[HSE06] Mn3CoSn8 in P422, No. 89: calculated band-gap energy = 0.0 eV
[r2SCAN] B3P2Sb in P3m1, No. 156, +1% biaxial strain in the (0001) plane, other dimensions held: calculated band-gap energy = 0.5 eV
[r2SCAN] RuC2 in Immm: calculated band-gap energy = 0.0 eV
[HSE06] FrAuS in Cmcm, No. 63: calculated band-gap energy = 2.6 eV
[HSE06] CsNO3 in R3m: calculated band-gap energy = 5.2 eV
[HSE06] CaHfNb2B8 in Immm: calculated band-gap energy = 0.0 eV
[PBEsol] FeAsS in P21/c, at 3 GPa: calculated band-gap energy = 0.8 eV [experimental value: FeAsS (P21/c) at ambient pressure: band gap = 0.78 eV]
[PBEsol] InGa2Al2N5 in Cm, No. 8: calculated band-gap energy = 1.6 eV
[r2SCAN+SOC] InGa5P3As3 in P3m1, No. 156, on the lattice of InGa5P3Sb3: calculated band-gap energy = 0.0 eV
[r2SCAN+SOC] ScTiRh in P4/nmm, No. 129: calculated band-gap energy = 0.0 eV
[LDA] Cu2MgSnS2Se2 in C2, No. 5 (remark: doubtful: the gap is so narrow that the bands may be crossed or inverted): calculated band-gap energy = 0.1 eV
[DD-r2SCANH] SrMg2Sb2O8 in R-3, No. 148, on the lattice of SrMg2P2O8: calculated band-gap energy = 5.5 eV